DFT results

monoclinic hafnium dioxide, scandium on the hafnium site complexed with carbon on the oxygen site, charge +3, on the O site with 3 Hf at 2.04 to 2.14 Å, atom: Sc with 6 O at 2.00 to 2.31 Å and 1 C at 2.39 Å, part of the defect by r²SCAN → ground-state Bader charge of Sc 2.05 e
Q³ α-cristobalite SiO2(101) surface (4.9 SiOH nm⁻²), band of the Zn-O stretch of O bonded to Hf and Zn (mixed with the bend of OH bonded to Hf and Si; the lower in wavenumber of 2 such; one mode per cell) at the reacting site after the step Hf-O-H* + ZnEt2 → Hf-O-ZnEt* + C2H6 (earlier: HfCl4 binds at O-H and loses Cl as HCl, then H2O replaces the grafted group's Cl with OH, releasing HCl (three times)), simulation cell of 1.6 nm² by r²SCAN+rVV10 (remark: the product may have lower forms) → bond length averaged over the stretching bonds 1.862 angstrom, bond-projected interatomic force constant in Cartesian coordinates 12.4 eV/Å²
4H-carborundum, nitrogen on the carbon site complexed with antisite carbon on the silicon sublattice, 4H polytype, charge 0, spin 1/2, on the hexagonal site of C and the quasi-cubic site of Si, about Cs symmetry, nucleus: Si with 4 C at 1.88 to 1.94 Å, 3.05 Å from the atom with the most spin, mean of 2 alike by PBEsol on HSE06 geometries (remark: the isotropic part lacks core polarization) → isotropic hyperfine constant a(²⁹Si) -20.8 MHz, ²⁹Si anisotropic hyperfine parameter b (with A∥ = a + 2b) -1.96 MHz
hydroxylated α-Al2O3(0001), with 15.3 bridging OH per nm², O atom (in C4H10AlO3; bonded to 2 O) of the adsorbed product of the step O-AlEt2* + O3 → O-AlEt(CH2CH2-OOOH)* (earlier: AlEt3 monomer binds at O-H and loses Et as C2H6), coverage 0.73 per nm² by r²SCAN ΔSCF on r²SCAN+rVV10 geometries (remark: not checked against measurements; the product may have lower forms; less sure, as electrons probably drifted into a level that the hole pulls down) → O 1s core-level shift relative to O bonded to 2 O in gas-phase O3 -8.19 eV, final-state (screening) contribution to the O 1s core-level binding-energy shift relative to O bonded to 2 O in gaseous O3 -2.63 eV